First-principles data

| compound | space group | system | theory | remark | result |
|---|---|---|---|---|---|
| Lu2ScMg9 | P-3m1 | on the lattice of Lu2ScTl9 | RPBE | - | electronic density of states near the Fermi level (within about 0.4 eV) 0.854 states/eV per atom |
| tungsten titanium molybdenum selenide W₂TiMoSe₈ | Pmm2 | external pressure of 1.5 GPa | PBE+D3(BJ) | - | electronic density of states near the Fermi level (within about 0.4 eV) 0.318 states/eV per atom |
| rhenium molybdenum oxide Re₃MoO₁₂ | P4/mmm | - | RPBE | - | electronic density of states near the Fermi level (within about 0.4 eV) 0.190 states/eV per atom |
| Pt₃NiGe₂Si₂ | Pm | uniaxial [001] strain of +2.4%, laterally clamped | revPBE | - | electronic density of states near the Fermi level (within about 0.4 eV) 0.332 states/eV per atom; strain energy 5.657 meV atom⁻¹; σ (uniaxial, tension positive) 4.490 GPa |
| Mo₂Cr₂CN₃ | P6̄m2 | ordered P6̄m2 structure with 20% unlike-atom pairs | DFT-LDA | - | electronic density of states near the Fermi level (within about 0.4 eV) 0.523 states/eV per atom |
| Mo12Pt2AgAl | P2/m | -3% biaxial strain in the (010) plane | SCAN | - | electronic density of states near the Fermi level (within about 0.4 eV) 0.714 states/eV per atom; strain energy 48.58 meV atom⁻¹; average in-plane stress (σxx + σyy)/2 (tensile > 0) -18.64 GPa |
| Se₂MoO₉ | Cmmm | external pressure of 9 GPa | r2SCAN meta-GGA | - | electronic density of states near the Fermi level (within about 0.4 eV) 0.116 states/eV per atom |
| tantalum molybdenum nitride TaMo₅N₆ | Cm | - | r2SCAN meta-GGA | - | electronic density of states near the Fermi level (within about 0.4 eV) 0.500 states/eV per atom |
| BiSb₂Se₃ | P3m1 | constrained to the BiSb₂Te₃ lattice | PW91 | doubtful | electronic density of states near the Fermi level (within about 0.4 eV) 0.146 states/eV per atom |
| LaLuB6C6 | R3m | - | PW91 | - | electronic density of states near the Fermi level (within about 0.4 eV) 0.214 states/eV per atom |
| B6N5As | Amm2 | - | r²SCAN+D3(BJ) | doubtful | electronic density of states near the Fermi level (within about 0.4 eV) 0.082 states/eV per atom |
| intermetallic Ta₂TiAl₉ | Fmmm | - | GGA-PBEsol | - | electronic density of states near the Fermi level (within about 0.4 eV) 0.272 states/eV per atom |
| tantalum chromium oxide Ta₃CrO₈ | Immm | - | r2SCAN meta-GGA | - | electronic density of states near the Fermi level (within about 0.4 eV) 0.346 states/eV per atom; spin polarization P close to the Fermi level -3.84 %; highest spin magnetic moment among all atomic sites 3.053 Bohr magnetons |
| chromium boride Cr₅B₃ | I4/mcm | - | r2SCAN meta-GGA | - | electronic density of states near the Fermi level (within about 0.4 eV) 0.724 states/eV per atom |
| chromium tungsten nitride CrWN₂ | P6̄m2 | - | GGA-PBE | - | electronic density of states near the Fermi level (within about 0.4 eV) 0.677 states/eV per atom; spin polarization P close to the Fermi level 53.40 % |
| cadmium zinc oxide Cd₂ZnO₃ | C2/m | constrained to the Sn₂ZnO₃ lattice | DFT-LDA | - | electronic density of states near the Fermi level (within about 0.4 eV) 0.344 states/eV per atom |